First-principles data

Q: What does r²SCAN give for MgZnCd<sub>2</sub>S<sub>3</sub>Se in Cm?
A: The electron effective mass is 0.18 electron masses.

Task: estimate the GGA-PBEsol result for CsScGeBr<sub>6</sub> in P312 (remark: doubtful).
Answer: electron effective mass 8.58 electron masses

Task: estimate the r²SCAN result for SiPtO<sub>4</sub> in I4<sub>1</sub>md.
Answer: electron effective mass 0.55 electron masses

Q: What does HSE give for Sc<sub>5</sub>YN<sub>6</sub> in P2/m (remark: doubtful)?
A: The electron effective mass is 0.24 electron masses.

Q: What does r²SCAN give for In<sub>4</sub>P<sub>2</sub>AsSb in I-4?
A: The electron effective mass is 0.03 electron masses.

Task: estimate the BEEF-vdW result for Cs<sub>2</sub>OsO<sub>2</sub>Br<sub>4</sub> in C2/m.
Answer: electron effective mass 1.06 electron masses

Task: estimate the r²SCAN result for HfTi<sub>2</sub>SiC<sub>4</sub> in P3m1.
Answer: electron effective mass 0.68 electron masses

Q: What does r²SCAN give for barium tetrafluorostannate in P4/mmm?
A: The electron effective mass is 0.53 electron masses.